Calculated properties

Crystal & Space group & Case & Method & Remark & Result \\
\hline
amorphous ternary oxide containing gallium and zinc in a mole ratio of 2 to 1 & - & O atom (bonded to 3 Ga; 2.96 Å from the defect) at an O vacancy (charge 0; the missing O was bonded to 2 Ga and 1 Zn; nearest metals Ga at 1.7 Å, Zn at 1.7 Å, Ga at 2.4 Å, Ga at 3.2 Å and Ga at 3.5 Å) & LAK on r2SCAN geometries & such values missed their lab check; a learned potential made the glass & ¹⁷O quadrupolar coupling constant C_Q 5.11 MHz \\
clean ($\bar{1}$11)-oriented monoclinic ZrO$_{2}$ surface & - & N atom (bonded to 2 C and Zr; one of 2 alike) of intact adsorbed Zr(NMe2)4, areal coverage of 0.75 per square nanometer & r2SCAN+rVV10 & at best metastable, as a reacted form is lower & minimum bond distance r$_{min}$(N–C) 1.44 Å; longest N–C bond length 1.45 Å; nitrogen–zirconium bond length 2.09 Å; z − z(top heavy atom of the adsorbate-free surface) 2.7 Å \\
monoclinic hafnia & - & substitutional silver on the hafnium site (AgHf), charge -2, spin 1/2, about C1 symmetry, nucleus: O with 4 Hf at 2.10 to 2.27 Å, 4.47 Å from the atom with the most spin & DFT-HSE06 & - & net p-electron spin within the atom's projector augmented-wave sphere 0.010 electrons \\
a free-standing (100) film of 6 cation layers cut from polar orthorhombic (Pca21) Hf0.5Zr0.5O2 & - & polar axis c, Hf and Zr in alternate planes, at +3% biaxial strain, bare & r2SCAN+rVV10 & the same calculation in HSE06 missed its lab check; it may have no barrier to the lower form; only metastable; the k-mesh can miss a band edge & ionization energy from the bulk VBM at the positive polar surface 7.26 eV \\
copper iodide & F$\bar{4}$3m, #216 & sheared along [$\bar{1}$$\bar{1}$2] on (111), cell otherwise free to relax & DFT-r2SCAN & on a k-mesh that may miss the band edges & computed band gap at 0% shear strain 1.68 eV; computed band gap at 1.4% shear strain 1.66 eV; computed band gap at 3.5% shear strain 1.65 eV; computed band gap at 7% shear strain 1.62 eV; computed band gap at 10.5% shear strain 1.59 eV; computed band gap at 14% shear strain 1.56 eV \\
Mo* on Si-terminated Mo$_{3}$Si(110) pre-covered with 5.9 Si nm⁻² & - & in-plane cell area 1.35 nm² & rev-vdW-DF2 & this method missed its lab check on clean surfaces; the surface itself rearranges & ΔE$_{f}$ (reference: Mo(s)) 0.62 eV; adsorption energy relative to that on the clean surface (positive = destabilized) -0.57 eV \\
gas-phase oxidative addition MoHCp(CO)2 + CH3OH → MoH2(CH3O)Cp(CO)2 & - & - & PW6B95-D3(BJ)//ωB97X-D3(BJ) & the same calculation in ωB97M-V missed its lab check on activation energies & enthalpy of the singlet transition state relative to the separated reactants at 298 K 17.0 kJ/mol \\
amorphous ternary oxide containing indium and gallium in a mole ratio of 1 to 2 & - & O atom (neighbours Ga at 1.82 Å (which has 4 O), Ga at 1.85 Å (4 O), In at 2.16 Å (6 O); 3.89 Å from the defect) at an O vacancy (charge +2; the missing O was bonded to 1 In and 2 Ga; nearest metals Ga at 2.1 Å, Ga at 2.2 Å, In at 2.9 Å, In at 3.3 Å and Ga at 3.4 Å) & LAK ΔSCF on r2SCAN geometries & not checked against measurements; a learned potential made the glass; without the cell's charged background, about 0.2 eV higher per unit of positive charge & O 1s chemical shift in binding energy, referenced to the average of all O sites in the defect-free film 0.54 eV \\
NH$_{2}$/NH-terminated β-Si$_{3}$N$_{4}$(0001) (6.0 NH$_{2}$ nm⁻², 6.0 NH nm⁻²) & - & band of the Si-N stretch of NH2 bonded to Si (mixed with the motion of the slab's own bonds; 6 modes per cell) at the reacting site after the step N-H* + MoF6 → N-MoF5* + HF, in-plane cell area of 1.5 nm² & DFT-PBEsol & other bonds also changed, which the equation doesn't show; the product may have lower forms & mean internuclear distance r of the bonds taking part in the stretch 1.720 Å \\
β-gallium(III) oxide & C2/m, #12 & titanium–vacancy defect pair (TiGa–VGa), charge +1, spin 1/2, on the Ga site with 4 O at a mean 1.84 Å and the Ga site with 4 O at a mean 1.84 Å, about C2 symmetry, nucleus: Ti with 6 O at 1.86 to 2.05 Å, part of the defect, 3.67 Å from the atom with the most spin & DD-PBE0 on HSE06 geometries & the ground state is unsure; may be spin-contaminated & net unpaired spin inside the atomic Voronoi polyhedron 0.029 electrons \\
vacancy-compensated Mg-doped Pca2₁ Hf$_{0.5}$Zr$_{0.5}$O$_{2}$, Mg on 3.12% of cation sites and vacancies on 1.56% of O sites & - & (001)-oriented film at +3% epitaxial strain, biaxial, one Zr$_{16}$Hf$_{15}$MgO$_{63}$ special quasirandom structure, uniform switching in which polar layers become spacers and vice versa & r2SCAN+rVV10 & - & mean anion displacement relative to the cations 0.451 Å; effective charge of an anion over its travel -1.83 e \\
bare Co(0001) & - & surface Co atom (bonded to 9 Co, and to N of the adsorbate; 0.2 Å above the adsorbate-free surface's top heavy atom) beside intact adsorbed 1,2,4-triazole, coverage 1.19 per nm² & PBEsol ΔSCF on r2SCAN+rVV10 geometries & its lab check passed, but had no case like this; about the mean of a spin-split line & binding energy offset of the cobalt 2p3/2 photoemission peak from the substrate's own peak -0.08 eV \\
O vacancy with added NH near the interface of orthorhombic HfO$_{2}$(100) on amorphous SiO$_{2}$ & - & in orthorhombic HfO$_{2}$, 0.3 Å from interface 1 & DFT-r2SCAN & one site in one model; a nearby site is lower; a lower state of another sort isn't counted; includes a wider rearrangement of the stack; its depth differs with its charge; not checked against measurements & E$_{B}$ vs. free NH radical, positive if bound, constant charge +2 1.90 eV \\
diamond-cubic germanium & Fd$\bar{3}$m, #227 & aluminum–phosphorus defect pair (AlGe–PGe), at the measured lattice, charge 0, C3v symmetry, local vibrational mode: the 2nd highest of 3, 2-fold degenerate & DFT-HSE06 & - & ω$_{harm}$ (64-site cell, 1 k-point) 377 cm^-1 \\
layered hexagonal (held flat) GaN with Ca on 8.33% of the cation sites and Zr on 8.33% of the cation sites & - & clamped to the wurtzite phase's (0001) plane at 0% biaxial strain, one quasi-random Ga40Ca4Zr4N48 cell & DFT-r2SCAN & not checked against measurements & a-axis lattice parameter 3.273 Å; c-axis lattice parameter 5.069 Å \\
amorphous ternary oxide containing gallium and zinc in a mole ratio of 1 to 1 & - & O atom (bonded to 2 Ga and 1 Zn; 2.52 Å from the defect) at interstitial H (charge -1; as H on metal; nearest metals Zn at 1.6 Å, Zn at 1.7 Å, Ga at 3.2 Å, Ga at 3.2 Å and Ga at 3.5 Å) & HSE06 on r2SCAN geometries & such values missed their lab check; a learned potential made the glass; usually not the lowest form at this charge; includes a lasting rearrangement of the glass & ¹⁷O quadrupolar coupling constant C_Q -3.98 MHz \\
In_Hf point defect close to the interface of amorphous HfO$_{2}$ on amorphous InGa$_{3}$Zn$_{2}$O$_{8}$ & - & z = 2.2 Å into a-HfO$_{2}$ (z = 0 at interface 2), bonding neighbors: 6 O & DFT-HSE06 & one site in one model & total spin magnetisation in charge state -1 0.00 μB; nearest-neighbour distance of the In atom (In–O), q = -1 2.030 Å; q$_{IAO}$(In), charge state -1 1.21 e \\
tantalum & Im$\bar{3}$m, #229 & randomly distributed substitutional Pd on Ta sites, 12.0 defects per 100 lattice sites & DFT-PBEsol & - & d$_{min}$(Pd–Pd) 2.79 Å; minimum Pd–Ta nearest-neighbor distance 2.71 Å; d$_{min}$(Ta–Ta) 2.73 Å \\
4H-SiC & P63mc & Si on C's site next to interstitial H, on the hexagonal site of C, net spin 1 μB at charge 0 and 0 μB at charge -1, in a metastable form at charge -1 & HSE06 + one-dimensional multiphonon theory & one charge is never the lowest (negative U); other routes probably dominate; such values missed their lab check badly, and real capture can be far faster & direct multiphonon hole capture cross-section at 300 K, charge state -1 3.3e-17 cm²; direct multiphonon hole capture cross-section at 150 K, charge state -1 5.5e-17 cm²; direct multiphonon hole capture cross-section at 450 K, charge state -1 3.3e-17 cm²; direct multiphonon rate coefficient for hole capture at T = 300 K into the defect with initial charge q = -1 3e-10 cm³/s; E$_{a}$(σ$_{p}$) near 300 K, q = -1 before capture -0.01 eV \\
amorphous Ga-Zn oxide (Ga:Zn = 5:1) & - & Ga atom (bonded to 4 O; 3.93 Å from the defect) at interstitial H (charge -1; as a hydroxyl; nearest metals Ga at 2.4 Å, Ga at 2.5 Å, Ga at 2.5 Å, Ga at 2.7 Å and Ga at 2.9 Å) & DFT-r2SCAN & not checked against measurements; a learned potential made the glass; metals trap two of the electrons; includes a lasting rearrangement of the glass; without the cell's charged background, about 0.2 eV higher per unit of positive charge; with the core hole its sign may differ & Ga 1s binding energy shift without final-state effects, relative to the Ga average in the defect-free film -0.27 eV; initial-state ΔBE(Ga 1s) vs. the same atom without the defect -0.09 eV \\
rutile germania & P4$_{2}$/mnm, #136 & substitutional nitrogen on the oxygen site (NO), total magnetization (μB): 0 for q = +5, 1 for q = +4, metastable minimum for q = +4 & DFT-HSE06 & it has rearranged away from the named sites; the same atoms are lower as another defect; an unsure charge correction; from an extrapolated curve; such values missed their lab check & Franck–Condon relaxation energy in charge state +4 after a vertical transition from charge state +5 1.15 eV; Huang–Rhys factor in charge state +4, starting from the geometry of charge state +5 25 \\
AcBbA BcCaB → AcBbA CaAbC slide of an α-In$_{2}$Se$_{3}$-type In$_{2}$S$_{3}$ bilayer, upper layer fourfold side down, lower fourfold side up & - & under -2% biaxial strain, stacking listed bottom to top, anions in uppercase & rev-vdW-DF2 & not checked against measurements; a layer's own planes slip at some shifts, so it may keep its form only by symmetry & a (fixed at the monolayer value for the given strain) 3.813 Å; change in the electrostatic potential step (top vacuum minus bottom vacuum) 0.2 mV; switchable 2D polarisation (half the magnitude of the change in vertical dipole per unit area) 0.001 pC/m; interlayer shear strength 319 MPa \\
chlorinated α-Al$_{2}$O$_{3}$(0001), with 5.1 terminal Cl and 5.1 bridging OH per nm² & - & N atom (in C4H12NSi; bonded to 2 C and Si, and to Al of the surface) of the adsorbed product of the step O-H* + SiH2(NEt2)2 → O-SiH2(NEt2)* + HNEt2, areal coverage of 0.73 per square nanometer & r2SCAN ΔSCF on r2SCAN+rVV10 geometries & not checked against measurements; the product may have lower forms & shift in N 1s binding energy relative to N bonded to 2 C and Si in the gas-phase SiH2(NEt2)2 molecule 1.76 eV; initial-state part of the N 1s shift (relative to N bonded to 2 C and Si in gaseous SiH2(NEt2)2) 2.87 eV; final-state (screening) part of the N 1s shift (relative to N bonded to 2 C and Si in gaseous SiH2(NEt2)2) -1.11 eV \\
Nb-doped Rh(100) (one substitutional dopant, site 1.8 Å below the surface) & - & - & BEEF-vdW on rescaled rev-vdW-DF2 geometries & the same calculation in rev-vdW-DF2 missed its lab check on pure metals & formation energy of substitutional Nb on the Rh site (referenced to the elemental solids) -2.16 eV; energy of the impurity at this site relative to the same kind of site 3.7 Å deep (negative means more stable here) -0.50 eV \\